Calculated properties

We ran DFT-PBEsol on TaCrSe4 (Cmmm) and found that its magnetization M is 0.47 μB per atom.

We ran DFT-PBE on HfSnSiO6 (P2) ((001) plane strained biaxially by -2%) and found that its cell volume per atom is 20.0 Å³ per atom.

When MoTa3 (P2/m) is calculated with DFT-PBEsol, the cell volume per atom is 17.0 Å³ per atom.

When WZrSe4 (Pc) is calculated with DFT-r2SCAN, the lattice parameter along the a axis is 6.410 Å, the b-axis length is 6.381 Å, the unit cell dimension c is 6.711 Å, the volumetric mass density is 7.273 g/cc, the average nearest-neighbor distance is 2.562 Å and the β (conventional cell) is 100.6 °.

We ran revPBE on AlSrS2F (P4/mmm) (remark: doubtful: the gap is so narrow that the bands may be crossed or inverted) and found that its calculated lowest direct band-gap energy E_dir is 0.625 eV.

When Ag3Li3PAs (P3m1) (uniaxial [0001] strain of -0.5%) is calculated with DFT-PBEsol, the cell volume per atom is 16.2 Å³ per atom.

When CdHgSeTe (Pmm2) (in the unit cell of HgZnSeTe) is calculated with DFT-HSE06, the calculated lowest direct band-gap energy E_dir is 0.698 eV.

When FeSeS (Pmn21) ((100) plane strained biaxially by +2.4%) is calculated with DFT-PBE (remark: without LO-TO splitting), the ω_max(Γ) is 363 cm-1.